DFT results

[optPBE-vdW] ordered W0.2Mo0.8N (space group No. 187): density of electronic states g(E) within roughly 0.4 eV on either side of the Fermi level = 0.580 states/eV per atom
[r2SCAN] Al2In2BAs5 (space group No. 160): unit cell dimension a = 4.025 angstrom, cell length c = 49.84 angstrom
[HSE06] CoTa4Si (space group No. 124), (101) surface plane, 5.8 Å film (remark: doubtful: it includes the strain energy of another functional's geometry): surface energy γ = 2.97 J m⁻²
[r2SCAN] Ti6Ga2C (space group P-62m): unit cell dimension a = 6.933 angstrom, cell length c = 3.185 angstrom